We ran r²SCAN+rVV10 on the reaction Sn-O + H2 → Sn-H + H-O of one molecule with one Sn-O bond in amorphous ZnSnO3 (at one 1.96 Å bond picked for a low transition state, with the attacked Sn bonded to 5 O, and the leaving O to 2 Zn and 1 Sn at angles of 104° and 124° to the bond, in the product) (remark: a learned potential made the glass; reducing the cations instead may be far more favourable; the attacked bond doesn't fully break) and found that its distance between the attacked Sn and the leaving O is 2.19 angstrom, its Sn···H separation of the attacked centre and the guest molecule's attacking atom is 1.79 angstrom, its H–H separation between the attacking and transferring atoms of the molecule is 2.28 angstrom and its r(leaving O···transferred H) is 1.01 angstrom.